Computed values

Task: estimate the rev-vdW-DF2 result for a K-for-Cs substitution in NaCl-type CsF (1 of 16 replaced) (remark: doubtful: it includes the strain energy of another functional's geometry).
Answer: substitution energy E_sub 0.1 eV